Simulation summary

crystal; space group; case; method; calculated band gap Eg [eV]
Ba3SrNi4O8; Imm2, #44; under uniaxial strain of -1% in the [001] direction; DFT (r2SCAN); 0.82